Simulation summary

| Compound | Case | Theory | Remark | Zn 1s XPS binding energy shift (initial-state approximation) referenced to the mean of all Zn sites in the defect-free film [eV] | Initial-state Zn 1s core-level binding energy shift relative to the same atom in the defect-free structure [eV] |
|---|---|---|---|---|---|
| a-InGaZnO₄ | Zn atom (bonded to 5 O; to 4 O without the defect; 3.92 Å from the defect) at interstitial H (charge -1; as a hydroxyl; nearest metals Zn at 2.4 Å, Zn at 2.4 Å, Zn at 2.5 Å, In at 2.7 Å and Ga at 2.8 Å) | r2SCAN | not checked against measurements; a learned potential made the glass; metals trap two of the electrons, and in HSE06 such forms are almost never as stable as charge +1; includes a lasting rearrangement of the glass; without the cell's charged background, about 0.2 eV higher per unit of positive charge; with the core hole its sign may differ | -0.21 | -0.10 |